First-principles data

sodium peroxide (P31m, no. 157)
functional: mBJ
calculated largest energy gap near the Fermi level: 5.293 eV
calculated occupied-unoccupied gap: 5.293 eV

CuAu-ordered Al0.5Ga0.5N
functional: B3LYP
calculated largest energy gap near the Fermi level: 4.654 eV
calculated occupied-unoccupied gap: 4.654 eV